Task: estimate the HSE06 with spin-orbit coupling where it matters result for rock salt PbS (carriers: both).
Answer: me* 0.11 m_0
In the lab, PbS (Fm-3m) shows an electron mass of 0.16 m_e (300 K, n-type, 1-17e17 cm-3, apparent Faraday mass assuming spherical energy surfaces, Faraday rotation).

Task: estimate the r2SCAN, quasi-harmonic to first order result for LaCuO2 (space group #194).
Answer: αc (300 K, r²SCAN) 3.6 ppm/K